DFT results

- process PH(OH)(g) + e⁻ → P(OH)(g) + H⁺(g) + 2e⁻: ωB97M-V//ωB97X-D3(BJ) (remark: not checked against measurements) thermochemical threshold energy at 0 K 16.60 eV
- gaseous Al(SiH3), name: (silyl)aluminium: B2GP-PLYP-D3(BJ)//ωB97X-D3(BJ) (remark: not checked against measurements) vertical ionization energy 7.50 eV, adiabatic ionization energy 7.26 eV, vertical electron affinity 0.54 eV, adiabatic electron affinity 0.63 eV, anion vertical detachment energy 0.67 eV